When CaBiAuSe3 (P21/m) is calculated with r2SCAN+rVV10, the K/G is 2.42, the longitudinal wave velocity is 3.24 km/s, the shear sound velocity is 1.67 km/s, the Debye velocity is 1.87 km/s, the Debye temperature θ_D is 192 K and the theoretical minimum κ_L is 0.44 W m-1 K-1.

We ran r2SCAN on Pm5SmN6 (C2/m) and found that its mean atomic volume is 17 Å³/atom.

We ran r2SCAN on Ti2V3Fe (R-3m) and found that its calculated band-gap energy is 0.0 eV.

We ran r2SCAN shifted to the HSE06 gap on CuMgO2 (I4_1/amd) and found that its real part of the refractive index at 589 nm with the electric field perpendicular to c is 2.75 and its n (E ∥ c, λ = 589 nm) is 1.87.

We ran r2SCAN on Mn3Ni (P4/mmm) and found that its imaginary part of the dielectric constant due to interband transitions at 3 eV is 16 and its imaginary part of the dielectric constant due to interband transitions at 5 eV is 7.1.

When Li2AgRhBr6 (R3) is calculated with r2SCAN shifted to the HSE06 gap, the calculated absorption onset relative to the band gap is 0.08 eV, the direct absorption onset at α = 10 μm⁻¹ is 2.78 eV, the 589 nm absorption coefficient due to k-conserving transitions is 0.00 per μm and the ideal solar cell efficiency for a 0.5 μm thick absorber with direct absorption only is 11.0 %.

When FrK2As (Fm-3m) is calculated with r2SCAN+rVV10 shifted to the HSE06 gap, the long-wavelength limit of the optical refractive index n_∞ is 2.63, the ε_∞ is 6.93, the real refractive index (589 nm) is 3.24, the direct absorption onset at α = 1 μm⁻¹ is 1.33 eV, the calculated absorption onset relative to the band gap is 0.04 eV and the direct absorption onset at α = 10 μm⁻¹ is 1.97 eV.

When Ca2IrSn2 (C2/m) is calculated with r2SCAN, the 5d-projected electron count per Ir site in the occupied bands is 8.4, the centroid of the occupied Ir 5d PDOS (E_F = 0) is -2.28 eV, the 5s-projected electron count per Sn site in the occupied bands is 1.6, the centroid of the occupied Sn 5s PDOS (E_F = 0) is -7.42 eV, the 5p-projected electron count per Sn site in the occupied bands is 3.3 and the centroid of the occupied Sn 5p PDOS (E_F = 0) is -2.38 eV.

We ran r2SCAN on CsSc(CO3)2 (C2/c) and found that its 5p-projected electron count per Cs site in the occupied bands is 6.0, its occupied Cs 5p band center relative to the valence band maximum is -6.19 eV, its 3d-projected electron count per Sc site in the occupied bands is 1.2, its occupied Sc 3d band center relative to the valence band maximum is -3.94 eV, its 2p-projected electron count per C site in the occupied bands is 1.4 and its occupied C 2p band center relative to the valence band maximum is -6.04 eV.

When PuMn2 (R-3m) is calculated with r2SCAN, the CIELAB lightness L* is 82, the a* is -1, the b* is 7 and the chroma in the CIE L*a*b* colour space is 7.

When SrY2S4 (Cmcm) is calculated with r2SCAN+rVV10, the electron effective mass m_n* (density of states) is 0.66 m_0, the effective conduction band density of states (300 K) is 1.4e+19 cm^-3, the E_CB2 − E_CB1 is 0.15 eV, the hole effective mass m_h* is 1.1 m_0, the m_h* (DOS) is 1.6 m_0 and the effective DOS N_v (T = 300 K) is 4.9e+19 cm^-3.

When GdSF (P4/nmm) is calculated with r2SCAN, the maximum integrated spin magnetization within an atomic sphere is 6.92 Bohr magnetons.

When Ta2MnAl3 (R-3m) is calculated with r2SCAN, the shear modulus G is 125 GPa, the Young's modulus (Y) is 299 GPa, the Poisson's ratio (μ) is 0.19, the ρ_calc is 9.05 g/cm³, the bulk modulus is 161 GPa and the elastic anisotropy (universal index) is 0.00.

When Sc5AgIn4 (P4/mmm) is calculated with r2SCAN, the mean imaginary part of the interband dielectric function from 800 to 2500 nm is 32.

We ran r2SCAN+U on titanite-type MnSi2O5 and found that its 3d-projected electron count per Mn site in the occupied bands is 5.2, its occupied Mn 3d band center relative to the valence band maximum is -2.17 eV, its 3p-projected electron count per Si site in the occupied bands is 0.9, its occupied Si 3p band center relative to the valence band maximum is -6.19 eV, its 2p-projected electron count per O site in the occupied bands is 5.2 and its occupied O 2p band center relative to the valence band maximum is -4.01 eV.

When TiTa2S4 (C2/m) is calculated with r2SCAN, the bare plasma frequency ω_pl is 1.46 eV, the root-mean-square Fermi velocity is 1.87 ×10⁵ m/s, the bulk resistivity × electron mean free path is 46.6 ×10⁻¹⁶ Ω m², the plasma frequency along the direction where it is lowest is 0.97 eV, the max. plasma freq. is 1.69 eV and the ρ × λ (best axis) is 35.7 ×10⁻¹⁶ Ω m².